Simulation summary

Q: What does LDA on r2SCAN+rVV10 geometries give for a free-standing (100) film of 6 cation layers cut from θ (C2/m) Al2O3 (indexed on a 11.8 × 2.9 × 5.6 Å cell, 2×1 cell, with 5 H2O taken up on each face per 33 Å² cell) (remark: not checked against measurements)?
A: The energy relative to bulk corundum (α phase, R3̄c) and isolated H₂O at 0 K is -175.7 meV per cation and the energy of the crystal that it was cut from relative to the bulk α (corundum, R-3c) phase is 127.8 meV per cation.